We ran optB88-vdW//rev-vdW-DF2 on the bond scission of adsorbed SiHCH3 that gives CH3* and SiH* on Si-terminated MoSi2(112) with the tetragonal crystal structure (remark: not checked against measurements; the surface itself rearranges) and found that its reaction energy (each species adsorbed separately) is -0.17 eV.
We ran rev-vdW-DF2 on Pt(MeCp)(CH3)3 adsorbed on Si-terminated PtSi(011) (axes b < a < c) precovered with 3.8 N(CH3)2 per nm² (1.58 nm² cell) (remark: this method missed its lab check on clean surfaces; it binds differently on the clean surface) and found that its change in adsorption energy from the clean surface (positive if weaker) is 0.51 eV.
We ran ωB97X-D3(BJ) on gaseous Fe(C4H6)(CO)2⁺ (doublet, cation of: (butadiene)dicarbonyliron) (remark: a ground state's spin is unsure) and found that its Hirshfeld charge on the Fe atom is 0.18 e, its Hirshfeld charge on the butadiene ligand is 0.53 e, its Hirshfeld charge on each carbonyl ligand is 0.15 e, its Hirshfeld spin population on the Fe atom is 1.09, its Hirshfeld spin population on the butadiene ligand is -0.03 and its Hirshfeld spin population on each carbonyl ligand is -0.03.
When an O atom (bonded to 3 In and 1 Zn; 3.77 Å from the defect) at interstitial H (charge -1; as a hydroxyl; nearest metals In at 2.6 Å, In at 2.6 Å, Zn at 2.7 Å, Zn at 2.8 Å and Zn at 3.0 Å) in amorphous In-Ga-Zn-O (In:Ga:Zn = 2:1:2) is calculated with LAK on r2SCAN geometries (remark: such values missed their lab check; a learned potential made the glass; it may ionize in a larger cell; metals trap two of the electrons, and in HSE06 such forms are almost never as stable as charge +1; includes a lasting rearrangement of the glass), the quadrupole coupling C_Q of ¹⁷O is -1.87 MHz.
We ran DLPNO-CCSD(T)/CBS//B3LYP-D4 plus ωB97M-V/SMD solvation on acid hydrolysis of the Si–N bond in the silicon nitride cluster model Si(NH2)2F-NH2 by H3O⁺ in aqueous solution (3 extra explicit H2O, [etchant] = 1 M, associative pathway) (remark: this method missed its lab check; ωB97M-V's Si-N barriers are far below those from measured etch rates) and found that its Gibbs energy barrier at 25 °C (largest rise from the reactants or any minimum reached first, even off the path) is 52.9 kJ/mol and its log10 of the Eyring rate per bond in s⁻¹ (25 °C, 1 mol/L of etchant) is 3.5.
When a bilayer of α-In2Se3-type Ga2Se3 (fourfold side down) in AbBcA CbBaC stacking (sites lettered from the bottom, anions in capitals) is calculated with r2SCAN+rVV10 (remark: not checked against measurements), the energy relative to AbBcA BaAcB stacking is 1.78 meV per unit cell, the electrostatic potential step (vacuum above minus below) is -2517.5 mV and the electron transfer from the lower layer to the upper is -1.12 ×10¹² cm⁻².
When the reaction CH3CHCH2* → CH2CHCH2* + H* on Co/Si-terminated CoSi(100) is calculated with rev-vdW-DF2 (remark: not checked against measurements), the reaction energy (each species adsorbed separately) is 0.11 eV.
When the band of the wag of NH2 bonded to two Si (one mode per cell) at the reacting site after the step N-MoF5* + NH3 → N-MoF4(NH2)* + HF (earlier: MoF6 binds at N-H and loses F as HF; one surface proton had also moved) on β-phase Si3N4 (0001) surface with areal densities of 6.0 NH2/nm² and 6.0 NH/nm² (supercell cross-section 1.5 nm²) is calculated with r2SCAN+rVV10 (remark: not checked against measurements; the product may have lower forms), the infrared intensity (per cell, field normal to the surface) is 11 km/mol.
When Si at the Ir/SiO2 coincidence phase boundary, (111) plane of Ir against the O-terminated (0001) plane of α-quartz SiO2 (solute coverage 1 atom per 0.83 nm², 13:4 coincidence cell, 13.9° rotation, SiO2 strained -0.4% and -0.4%) is calculated with RPBE (remark: the same calculation in r2SCAN missed its lab check; an idealized interface, with no sites tried inside the SiO2; the partner has distorted; a lower, rearranged form isn't counted; the fracture surfaces are metastable; the bare oxygen-rich face may have a lower form), the Rice-Wang change in the work of separation per solute atom (negative if embrittling) (solute on the Ir fracture surface) is 1.81 eV.
When the recoil ejection of S from the surface of single-layer WS2 nanosheet (kick 25° from the outward normal at a random open azimuth to the S atom, which has 3 S-W bonds to the surface and is outermost, 1.39 nm² cell at 0 K) is calculated with r2SCAN molecular dynamics (remark: not checked against measurements), the outward kinetic energy left to the S once it has escaped (estimated after a recoil of 6.614 eV) is 0.01 eV, the outward kinetic energy left to the S once it has escaped (estimated after a recoil of 6.978 eV) is 0.34 eV and the outward kinetic energy left to the S once it has escaped (estimated after a recoil of 10.02 eV) is 2.85 eV.
When an O atom (neighbours Ga at 1.95 Å (which has 4 O), Zn at 2.01 Å (4 O), Zn at 2.11 Å (4 O), In at 2.21 Å (6 O); 2.56 Å from the defect) at interstitial H (charge 0; as H on metal; nearest metals Zn at 1.6 Å, Ga at 2.5 Å, Zn at 2.8 Å, Ga at 3.0 Å and In at 3.2 Å) in amorphous In-Ga-Zn oxide (In:Ga:Zn = 1:3:2) is calculated with r²SCAN (remark: a learned potential made the glass; the structure isn't a minimum in HSE06; this form is never the stable one in HSE06), the net s spin on the atom (in its PAW sphere) is 0.007 electrons and the net p spin on the atom (in its PAW sphere) is 0.127 electrons.
We ran RPBE on the Si vacancy on Ni/Si-terminated δ-Ni2Si(001) (lowest-energy termination, no surface reconstruction) (remark: the same calculation in r2SCAN missed its lab check on pure metals' adatoms; its lowest form is Si vacancy plus Ni vacancy plus Ni adatom; a lower path may exist; a lower form of the defect may exist; may not be converged with the cell's size; this ideal face wouldn't be stable in equilibrium) and found that its migration barrier (across [010]) is 1.12 eV and its saddle-point energy relative to the unreconstructed defect (across [010]) is 0.94 eV.
We ran r2SCAN+rVV10 on BuSH adsorbed on amorphous SiO2 with 4.1 OH per nm² (associative (non-dissociative) adsorption at 0.69 nm⁻²) (remark: this method missed its lab check; one small patch, and a learned potential made the glass; the surface is metastable, as it has a lower form) and found that its adsorption energy (negative if bound) is -0.94 eV.
We ran DD-PBE0 on HSE06 geometries on interstitial fluorine adjacent to interstitial oxygen (F(i)–O(i)) in diamond cubic Si (charge 0, spin 1/2, about Cs symmetry, nucleus: Si with 4 Si at 2.31 to 2.36 Å, 2.31 Å from the atom with the most spin, mean of 2 alike) (remark: this charge is never the stable one) and found that its net spin on the atom (in its Voronoi cell) is 0.025 electrons.
When an inhibitor layer of (dimethylamino)trimethylsilane (bound by SiMe3(NMe2) → SiC3H9* + C2H6N*) on W(110) with a (2×1) array of threefold-coordinated O adatoms at a coverage of 0.5 ML (simulation cell cross-section 1.70 nm²) is calculated with r2SCAN+rVV10 (remark: this method missed its lab check on layers' densities and losses; sensitive to the site), the saturation coverage (until sites run out or further molecules gain over 0.8 eV less than the first) is 1.2 molecules per nm².
When the reaction O-[C4H12NSi]* + HfI4 → O-HfI3* + [C4H12NSi]I at a full inhibitor layer of bis(dimethylamino)dimethylsilane (bound by SiMe2(NMe2)2 + H* → SiC4H12N* + C2H7N; 1.7 per nm²) on amorphous HfO2 film surface with an areal OH density of 6.7/nm² (simulation cell cross-section 1.19 nm²) is calculated with rev-vdW-DF2//r2SCAN+rVV10 (remark: not checked against measurements; one patch of a glass that a learned potential made), the reaction energy (from the separated reactants to the adsorbed products) is -0.10 eV and the reaction energy (from the separated reactants to the separated products) is 0.01 eV.
We ran rev-vdW-DF2 on Ni12P5 (space group I4/m) (remark: not checked against measurements; has imaginary modes) and found that its harmonic free energy of formation at 200 °C (from solid Ni and black phosphorus) is -0.491 eV/atom, its harmonic free energy of formation at 300 °C (from solid Ni and black phosphorus) is -0.494 eV/atom and its harmonic free energy of formation at 400 °C (from solid Ni and black phosphorus) is -0.498 eV/atom.
When an In atom (bonded to 5 O; to 6 O without the defect; 3.66 Å from the defect) at interstitial H (charge +1; as a hydroxyl; nearest metals Ga at 2.5 Å, In at 2.6 Å, In at 2.6 Å, In at 2.9 Å and In at 2.9 Å) in amorphous In-Ga oxide (In:Ga = 1:2) is calculated with HSE06 on r2SCAN geometries (remark: such values missed their lab check, which had only other elements; a learned potential made the glass; includes a lasting rearrangement of the glass), the quadrupole coupling C_Q of ¹¹⁵In is -406 MHz.
We ran DD-RSH-CAM on Ru on Ge's site in zinc-blende GeSi (space group F-43m) (remark: less sure for a partly filled d or f shell; a charge may not be stable) and found that its transition level above valence band (0/-1) is 0.89 eV and its transition level below conduction band (0/-1) is 0.11 eV.
We ran r2SCAN+rVV10 on Ag ad-cluster of 5 atoms on Mo(110) (lowest total energy among the structures sampled, no cluster-surface reaction) (remark: this method missed its lab check) and found that its binding energy per atom against isolated adatoms (positive if bound) is 0.17 eV, its energy to detach one atom as an isolated adatom is 0.28 eV, its energy per atom relative to the bulk metal is -0.07 eV, its binding energy per atom against free atoms (positive if bound) is 3.24 eV and its energy to split into adsorbed clusters of 3 and 2 atoms is 0.42 eV.
We ran r²SCAN on a tellurium-on-oxygen substitution (TeO) in monoclinic Ga2O3 (3-fold Ga-coordinated O site, mean distance 1.91 Å, total magnetic moment 0 μB for q = +4 and 1 μB for q = +3) (remark: the same atoms are lower as another defect; a lower electronic state was found; one charge is never the lowest (negative U); one vibration describes it poorly; the host also self-traps holes; such barriers missed their lab check, and real ones can be far lower) and found that its classical capture barrier from the configuration-coordinate curves (hole capture at charge +3) is 0.17 eV.
When gaseous Ge(O)Me (name: methyloxogermanium) is calculated with ωB97M-V//ωB97X-D3(BJ), the O 2p share of the extra electron's orbital in the relaxed anion is 43 %, the Ge 4p share of the extra electron's orbital in the relaxed anion is 16 %, the C 2p share of the extra electron's orbital in the relaxed anion is 15 %, the Ge 4s share of the extra electron's orbital in the relaxed anion is 14 %, the share of the extra electron's orbital in the relaxed anion that lies outside the free atoms' occupied shells is 6 % and the root-mean-square radius of the extra electron's orbital in the relaxed anion is 2.0 Å.
We ran r2SCAN+rVV10 on one Ti atom on a free-standing trigonal-prismatic (1H) MoSe2 monolayer with two adjacent Se top-bottom pairs missing (adatom at its binding site) and found that its Bader charge of Ti is 1.23 e, its Hirshfeld moment of Ti is 0.00 μB, its net spin moment is 0 μB, its shortest Ti-Se distance is 2.51 Å and its shortest Ti-Mo distance is 2.54 Å.
We ran ωB97M-V//ωB97X-D3(BJ) on the reactant complex of the gas-phase reaction MoO2Br2 + SiH(NH2)3 → MoH(O)2Br + SiBr(NH2)3 (singlet; second reactant: a molecular model of a hydride on nitride; surface modeled: silicon nitride) (remark: not checked against measurements) and found that its enthalpy at 298 K relative to the separated reactants is -66.2 kJ/mol.